Calculated properties

Compound; Case; Functional; Remark; Result
BH2 adsorbed on Br-precovered Mo(110) with 6.2 Br atoms per nm²; 1.12 nm² cell; RPBE//rev-vdW-DF2; the same calculation in rev-vdW-DF2 missed its lab check on clean surfaces; "ΔEf [BH3(g)/H2(g) reference] -1.45 eV; change in adsorption energy relative to the clean surface (positive = weaker binding) 0.60 eV"
H adatom on the Ir(111) surface with an initial CO areal density of 5.6 nm⁻²; 1.61 nm² cell; r²SCAN+rVV10//rev-vdW-DF2; the same calculation in rev-vdW-DF2 missed its lab check on clean surfaces; energy of formation from H2(g) -0.55 eV
Cl on O's site in amorphous In-Zn oxide (In:Zn = 2:1); at an O site originally bonded to In at 2.13 Å, In at 2.17 Å, In at 2.18 Å, In at 2.24 Å, Fermi level at the conduction band minimum, against ½Cl2 and ½O2; HSE06; "a learned potential made the glass; not checked against measurements; one site in one model"; E_form, charge state +1 1.34 eV
Rh(CH3NC(CH3)NCH2)(CO)2 adsorbed on Rh(111) precovered with 23.5 B per nm²; 1.57 nm² cell; optB88-vdW//rev-vdW-DF2; "the same calculation in rev-vdW-DF2 missed its lab check on clean surfaces; the surface itself rearranges; the layer rearranges into a lower form than its reference; an adsorbed state may be short-lived; the search may have missed a lower arrangement of the layer"; formation energy with Rh(s), CH4(g), NH3(g), H2O(g) and H2(g) as reference species 5.59 eV
N on O's site in amorphous InGaZnO4 (cooled at 270 K/ps); at an O site originally bonded to Zn at 1.87 Å, Zn at 1.98 Å, In at 2.08 Å, In at 2.22 Å, Fermi level at the conduction band minimum, against ½N2 and ½O2; r2SCAN; "a learned potential made the glass; not checked against measurements, and a related check on crystals missed; one site in one model"; E_form, charge state -1 4.27 eV
Ru(acac)2(CO) adsorbed on Al-terminated RuAl(100); acac: acetylacetonate; r²SCAN+rVV10//rev-vdW-DF2; "the same calculation in rev-vdW-DF2 missed its lab check; some starts fell apart, so it may be short-lived"; ΔE_form (ref. Ru(s), CH4(g), H2O(g), H2(g)) 8.99 eV
CH3CHC(O)CHCCHCHCH on Ru(0001); -; RPBE//rev-vdW-DF2; the same calculation in rev-vdW-DF2 missed its lab check; formation energy w.r.t. CH4(g) + H2O(g) + H2(g) 9.43 eV
SiH3 adsorbed on a silicon-terminated C54 TiSi2(111) surface already carrying 4.4 CH3CH(CH3)O per square nanometer; 1.36 nm² cell; optB88-vdW//rev-vdW-DF2; "the same calculation in rev-vdW-DF2 missed its lab check on clean surfaces; the surface itself rearranges; an adsorbed state may be short-lived; the layer has a lower arrangement that the search missed; the search may have missed a lower arrangement of the layer"; "ΔEf [SiH4(g)/H2(g) reference] 0.37 eV; change in adsorption energy relative to the clean surface (positive = weaker binding) 0.71 eV"
SiH3SiHSiH3 on Si-terminated tetragonal MoSi2(112) with 12.1 preadsorbed O atoms per nm²; 1.24 nm² cell; rev-vdW-DF2; "this method missed its lab check on clean surfaces; the surface itself rearranges; the layer has a lower arrangement that the search missed; may include a further rebuilding of the surface"; "ΔEf [SiH4(g)/H2(g) reference] -0.60 eV; change in adsorption energy relative to the clean surface (positive = weaker binding) 0.49 eV"
SiH2CH3 adsorbed on Ni/Si-terminated NiSi(111); -; RPBE//rev-vdW-DF2; the same calculation in rev-vdW-DF2 missed its lab check; formation energy w.r.t. CH4(g) + SiH4(g) + H2(g) -0.15 eV